Computed values

Q: What does ωB97M-V//ωB97X-D3(BJ) give for the gas-phase dissociation GaMe2(SMe)⁺ → GaMe(SMe)⁺ + CH3 (remark: not checked against measurements)?
A: The dissociation energy at 0 K is 1.20 eV.

Task: estimate the ωB97M-V//ωB97X-D3(BJ) result for the reaction SnS⁺(g) → Sn(g) + S⁺(g) (remark: not checked against measurements; an atom's spin-orbit lowering may be too small).
Answer: dissociation energy at 0 K 6.08 eV

Q: What does ωB97M-V//ωB97X-D3(BJ) give for the dissociation of gas-phase InBr$_{3}$(CO)⁺ into InBr$_{2}$(CO)⁺ and Br (remark: not checked against measurements)?
A: The dissociation energy at 0 K is 0.79 eV.

Q: What does ωB97M-V//ωB97X-D3(BJ) give for the gas-phase dissociation C2F5CH2OH⁺ → CF3CF2CH2⁺ (rearranged) + OH (parent molecule: 2,2,3,3,3-pentafluoro-1-propanol) (remark: not checked against measurements)?
A: The dissociation energy at 0 K is 1.21 eV.

Task: estimate the ωB97M-V//ωB97X-D3(BJ) result for the dissociation of gas-phase MoClBr$_{3}$⁺ into MoClBr$_{2}$⁺ and Br (remark: not checked against measurements).
Answer: dissociation energy at 0 K 2.85 eV

Task: estimate the ωB97M-V//ωB97X-D3(BJ) result for the reaction YCl⁻(g) → Y(g) + Cl⁻(g) (remark: not checked against measurements; an atom's spin-orbit lowering may be too small).
Answer: dissociation energy at 0 K 2.14 eV

Q: What does ωB97M-V//ωB97X-D3(BJ) give for the gas-phase dissociation Si(CH2Ph)F3⁻ → Si(CH2Ph)F2⁻ + F (remark: not checked against measurements; the ion is at best metastable)?
A: The dissociation energy at 0 K is 4.35 eV.

Task: estimate the ωB97M-V//ωB97X-D3(BJ) result for gas-phase fragmentation of the AuCl$_{2}$⁻ anion to Cl⁻ and neutral AuCl (remark: not checked against measurements).
Answer: dissociation energy at 0 K 3.32 eV

Q: What does ωB97M-V//ωB97X-D3(BJ) give for the gas-phase dissociation ZnCl(StBu)⁻ → ZnCl + StBu⁻ (remark: not checked against measurements)?
A: The dissociation energy at 0 K is 2.19 eV.

Task: estimate the ωB97M-V//ωB97X-D3(BJ) result for the gas-phase dissociation C6H5I⁺ → Ph + I⁺ (parent molecule: iodobenzene) (remark: not checked against measurements).
Answer: dissociation energy at 0 K 4.51 eV

Task: estimate the ωB97M-V//ωB97X-D3(BJ) result for the gas-phase dissociation Te(NHMe)2⁻ → Te(NHMe) + NHMe⁻ (remark: not checked against measurements).
Answer: dissociation energy at 0 K 1.81 eV

Task: estimate the ωB97M-V//ωB97X-D3(BJ) result for the gas-phase dissociation SiCl2(OiPr)⁻ → SiCl(OiPr) + Cl⁻ (remark: not checked against measurements).
Answer: dissociation energy at 0 K 1.68 eV

Task: estimate the ωB97M-V//ωB97X-D3(BJ) result for the gas-phase dissociation iPr-amd⁻ → CH3CNCH(CH3)2⁻ + NiPr (parent molecule: the neutral radical of the N,N'-diisopropylacetamidinato ligand) (remark: not checked against measurements).
Answer: dissociation energy at 0 K 4.70 eV

Task: estimate the ωB97M-V//ωB97X-D3(BJ) result for the gas-phase dissociation SnCl2(NCMe)⁻ (in loosely held pieces) → SnCl(NCMe)⁻ (as loosely held pieces) + Cl (NCMe: acetonitrile) (remark: not checked against measurements).
Answer: dissociation energy at 0 K 4.25 eV

Task: estimate the ωB97M-V//ωB97X-D3(BJ) result for gas-phase decomposition of the SiCl$_{2}$(OH)⁻ anion to OH⁻ and neutral SiCl$_{2}$ (remark: not checked against measurements).
Answer: dissociation energy at 0 K 4.37 eV

Q: What does ωB97M-V//ωB97X-D3(BJ) give for the dissociation of gas-phase SiBr$_{3}$I⁺ into SiBr$_{2}$I⁺ and Br (remark: not checked against measurements)?
A: The dissociation energy at 0 K is 1.44 eV.